Calculated properties

tetragonal Na5PbSb [P4/mmm, no. 123] by r²SCAN → net moment 0.00 μB/atom
rhombohedral dibarium nitride [R-3m, no. 166] by r2SCAN+D3 → net moment 0.00 μB/atom
KNaCu5P3 [R3m] by r2SCAN+rVV10 → net moment 0.00 μB/atom
orthorhombic Hf3Mo2ReGe3 [Amm2, no. 38] by GGA-PBEsol → net moment 0.00 μB/atom
tetragonal CsGaF4 [P4/mmm, no. 123] by r²SCAN → net moment 0.00 μB/atom
cubic Mg3Ga [Pm-3m, no. 221] by GGA-PBE → net moment 0.00 μB/atom
monoclinic Ba2GaGeN [P21/m, no. 11] by HSE → net moment 0.00 μB/atom
CsLiWO4 [Cc] by r²SCAN → net moment 0.00 μB/atom